Task: estimate the HSE06 on r²SCAN geometries result for an O atom (bonded to 3 In; 3.06 Å from the defect) at interstitial H (charge -1; as H on metal; nearest metals In at 1.8 Å, In at 1.9 Å, Ga at 2.8 Å, Ga at 3.0 Å and Ga at 3.7 Å) in amorphous In-Ga-O with In:Ga = 3:1 (remark: such values missed their lab check; a learned potential made the glass; usually not the lowest form at this charge).
Answer: ¹⁷O C_Q 5.50 MHz